1. InGa$_2$P$_2$As (P3m1), Se at the P position (next to 3 Ga and 1 In), 1 of 8 replaced: GGA-PBEsol cell length a 4.046 Å, lattice parameter c 9.836 Å, average distance from the impurity site to the 4 nearest atoms 2.631 Å, volumetric strain based on volume per atom 2.382 %
2. gallium monophosphide (I$\bar{4}$m2), Zn at the Ga position, doped with 6.25% zinc and biaxially strained by +1.5% in the (001) plane: GGA-PBEsol cell length a 3.901 Å, lattice parameter c 5.345 Å, average distance from the impurity site to the 4 nearest atoms 2.348 Å, volumetric strain based on volume per atom -0.306 %
3. SnGeSi$_2$O$_8$ (Pm), In at the Sn position, 1 of 4 replaced: GGA-PBEsol cell length a 4.372 Å, lattice parameter b 2.868 Å, lattice parameter c 8.941 Å, average distance from the impurity site to the 6 nearest atoms 2.088 Å, volumetric strain based on volume per atom 0.674 %
4. ordered Sc$_{0.75}$Al$_{0.25}$N (R$\bar{3}$m): GGA-PBEsol cell length a 3.100 Å, lattice parameter c 30.21 Å, crystal density 4.317 g/cm^3, average nearest-neighbour interatomic distance 2.176 Å, mean bond length at the Al site for 6-fold coordination 2.113 Å
5. WVS2Te2 (No. 187), indium atom occupying a vanadium lattice site, 1/4 substitution: PBE+D3(BJ) cell length a 3.267 Å, lattice parameter c 13.54 Å, average distance from the impurity site to the 6 nearest atoms 2.867 Å, volumetric strain based on volume per atom 3.834 %
6. AgAl$_3$ (P4/mmm), Si at the Al position (next to 4 Ag and 8 Al), doped with 4.17% silicon and biaxially strained by -1% in the (001) plane: GGA-PBE cell length a 2.860 Å, lattice parameter c 8.065 Å, average distance from the impurity site to the 12 nearest atoms 2.854 Å, volumetric strain based on volume per atom 0.193 %
7. ordered Hf$_{0.5}$Ti$_{0.5}$N (P$\bar{6}$m2): GGA-PBE cell length a 3.058 Å, lattice parameter c 5.280 Å, crystal density 9.879 g/cm^3, average nearest-neighbour interatomic distance 2.191 Å, separation of the closest pair of atoms 2.177 Å
8. W2MoSi6 (C222): GGA-PBE cell length a 4.616 Å, lattice parameter b 8.005 Å, lattice parameter c 6.637 Å, crystal density 8.561 g/cm^3, average nearest-neighbour interatomic distance 2.574 Å, separation of the closest pair of atoms 2.567 Å